First-principles data

## melt-quenched amorphous Hf0.7Zn0.3O1.7
r2SCAN+rVV10 results
remark: a learned potential made the glass
phonon heat capacity C_v(500 K) in the harmonic approximation: 0.353 kJ/(kg K)
phonon heat capacity C_v(600 K) in the harmonic approximation: 0.364 kJ/(kg K)

## melt-quenched amorphous Si9N (mass density 2.432 g cm⁻³)
r2SCAN+rVV10 results
remark: a learned potential made the glass
phonon heat capacity C_v(500 K) in the harmonic approximation: 0.844 kJ/(kg K)
phonon heat capacity C_v(600 K) in the harmonic approximation: 0.869 kJ/(kg K)

## amorphous Hf50La39Si11 oxynitride with 47% N
r2SCAN+rVV10 results
remark: a learned potential made the glass
phonon heat capacity C_v(500 K) in the harmonic approximation: 0.327 kJ/(kg K)
phonon heat capacity C_v(600 K) in the harmonic approximation: 0.337 kJ/(kg K)

## amorphous Zr91La9 oxide
r2SCAN+rVV10 results
remark: a learned potential made the glass
phonon heat capacity C_v(100 K) in the harmonic approximation: 0.174 kJ/(kg K)
phonon heat capacity C_v(150 K) in the harmonic approximation: 0.274 kJ/(kg K)
phonon heat capacity C_v(200 K) in the harmonic approximation: 0.350 kJ/(kg K)
phonon heat capacity C_v(250 K) in the harmonic approximation: 0.406 kJ/(kg K)
phonon heat capacity C_v(300 K) in the harmonic approximation: 0.446 kJ/(kg K)
phonon heat capacity C_v(400 K) in the harmonic approximation: 0.495 kJ/(kg K)